Computed values

Within DFT (r2SCAN), VMoGe4 (Cmme, #67) (m/n superlattice, m = 2, n = 2) is found to have a calculated band gap Eg of 0.00 eV.
NbRu (P4/mmm, #123) was studied in SCAN, where its DOS within ~0.4 eV of EF equals 1.038 states/eV per atom.
Within DFT (r2SCAN), Sc3BiSe2 (Immm, #71) is found to have a volume of 22.7 Å³/atom.
Within hybrid DFT (HSE06), L12 NbCo3 is found to have a DOS within ~0.4 eV of EF of 0.429 states/eV per atom.
Mg4RhNiAuAg (P3m1, #156) (m/n superlattice, m = 3, n = 3) was studied in PET-OMat-S (machine-learned potential), where its ΔHf equals -0.36 eV per atom.
Within DFT-PBEsol, HfMn2Co2Zn (Imm2) (1 + 1 superlattice) (remark: not the ground state) is found to have a polycrystalline Poisson's ratio ν (Hill average) of 0.314, a longitudinal wave speed cL in a polycrystal of 5.410 km s⁻¹, a transverse acoustic velocity vT in polycrystalline form of 2.816 km s⁻¹ and a Debye temperature from elastic constants of 404.7 K.
rock-salt InSb (Fm-3m) was studied in hybrid DFT (HSE06), where its DOS within ~0.4 eV of EF equals 0.514 states/eV per atom.
TmPdSb (F-43m, #216) was studied in PBEsol+U (remark: doubtful: the run may have ended in a false, metastable or unconverged electronic or spin state), where its DOS within ~0.4 eV of EF equals 1.678 states/eV per atom, its near-EF spin polarization equals -76.77 % and its maximum spin magnetic moment on a single atom equals 1.568 μ_B.
La2FeIrPd2Sb4 (P21/m, #11) (m/n superlattice, m = 2, n = 2) was studied in DFT-PBEsol, where its ΔHf equals -0.76 eV per atom.
CuNi (P-6m2, #187) (m/n superlattice, m = 3, n = 3) was studied in SOGGA, where its magnetic moment per atom equals 0.27 μB per atom.
Al2SeSBrCl (Pm) (2 + 2 superlattice) was studied in evGW0@r2SCAN, where its median optical transition energy equals 9.733 eV.
Within hybrid DFT (HSE06), PtSnO (Pca21, #29) is found to have a ρ of 11.40 g cm⁻³, a mean nearest-neighbour (NN) spacing of 2.099 angstrom, a unit cell dimension a of 5.765 angstrom, a unit-cell parameter b of 5.795 angstrom, a c of 5.752 angstrom and an average nearest-neighbor distance for tin atoms of 2.031 angstrom.
Within PET-MAD-S 1.6 (machine-learned potential), ordered InSeTe0.5S0.5 (C2/m, #12) (m/n superlattice, m = 2, n = 2) is found to have a ΔHf of -0.47 eV per atom.
Nb2Co2In (P4/mbm) was studied in N12 (remark: doubtful: it includes the strain energy of another functional's geometry), where its ΔHf equals -0.20 eV per atom.
Within DFT-PBEsol, Na2RhSbSe4 (P21/m, #11) (m/n superlattice, m = 2, n = 2) is found to have a G_Hill of 21.68 GPa, a VRH Young's modulus of 55.70 GPa, a polycrystalline Poisson's ratio ν (Hill average) of 0.284, a longitudinal wave speed cL in a polycrystal of 3.683 km s⁻¹, a transverse acoustic velocity vT in polycrystalline form of 2.022 km s⁻¹ and a Debye temperature from elastic constants of 236.1 K.
NaAgCu2Zr2S6 (C2/m) (2 + 2 superlattice) was studied in DFT (r2SCAN), where its ρ equals 4.608 g cm⁻³, its mean nearest-neighbour (NN) spacing equals 2.429 angstrom, its unit cell dimension a equals 12.62 angstrom, its unit-cell parameter b equals 3.687 angstrom, its c equals 19.60 angstrom and its lattice parameter β (conventional cell) equals 90.20 °.